## monoclinic Al2Y4O9
HSE06 results
calculated widest band gap in the vicinity of the Fermi level: 6.046 eV
calculated HOMO-LUMO gap: 6.046 eV

## Sc5S7 (space group C2/m), neutral sulfur-site vacancy (V(S)) (site 4 of 4), cell size N_atoms = 36
r²SCAN+D3(BJ) results
DOS near EF (about ±0.4 eV): 0.302 states/eV per atom

## Sn6Cu3Au2Co (space group P3m1), substitutional cadmium impurity at the copper site (Cd(Cu)) (next to 1 Co, 1 Cu and 6 Sn), 1 out of 9
r2SCAN results
a-axis length: 4.167 angstrom
c-axis length: 15.88 angstrom
mean dopant-site bond length (CN = 8): 2.833 angstrom
volume change per atom: 2.136 %

## CoPd2 (space group C2/m), (100) surface, 9.7 Å film
PBEsol results
surface energy: 2.09 J/m2

## TiPd2In (space group Fm-3m), (110) surface, 6.7 Å film
MS-B86bl results
work function Φ: 4.17 eV

## AlMoSb (space group I4mm)
SevenNet-0 (machine-learned potential) results
elastic constant C44: 6.05 GPa
Poisson's ratio νH in the Hill approximation: 0.428
longitudinal sound velocity vl (polycrystalline): 4.332 km/s
speed of sound (shear waves, polycrystal): 1.539 km/s
θD^el: 200.5 K

## Cr2Tl4F2I3Cl3 (space group C2)
r2SCAN results
theoretical density: 5.978 g cm⁻³
average nearest-neighbor distance: 2.671 angstrom
a-axis length: 6.813 angstrom
length of lattice vector b: 18.18 angstrom
c-axis length: 6.802 angstrom
∠(a, c) of the conventional cell: 107.5 °

## Zn3Cu2Au4, (001)-oriented slab, thickness ≈ 12 Å, indices referred to the ordered cell
HISS results
DOS near EF (about ±0.2 eV): 0.214 states/eV per atom

## Sn4MnTe5 (space group I4)
r²SCAN+rVV10 results
remark: not the ground state
magnetization M: 0.50 μB per atom

## ordered MgSn0.5Ge0.5N2 (space group Pmn21), substitutional lead impurity at the tin site (Pb(Sn)), 1 out of 4
LDA results
calculated widest band gap in the vicinity of the Fermi level: 1.208 eV
calculated HOMO-LUMO gap: 1.208 eV

## K3YbV2O8 (space group P-3m1)
HSE06 results
remark: 4f levels left out
calculated HOMO-LUMO gap: 4.848 eV

## FePt2 (space group P-62m), (10-10) surface, 12.7 Å film
r2SCAN results
work function Φ: 5.05 eV

## NiNbO4 (space group I41md), (100) surface, 9.8 Å film
HISS results
maximum local spin moment: 1.663 μ_B

## Pd4Si, (101)-oriented slab, with a thickness of about 9 Å
HSEsol results
work function Φ: 4.86 eV

## Tl6SI4 (space group P4/mnc), substitutional indium impurity at the thallium site (In(Tl)) (site 1 of 2), 1 out of 24
AM05 results
calculated widest band gap in the vicinity of the Fermi level: 1.634 eV
calculated HOMO-LUMO gap: 1.634 eV
measured: undoped Tl6SI4 (P4/mnc): band gap 2.04 eV (direct)

## Al3RuNb2 (space group P63/mmc)
PBEsol results
remark: without LO-TO splitting
highest phonon wavenumber at q = 0 (without LO–TO splitting): 525 cm⁻¹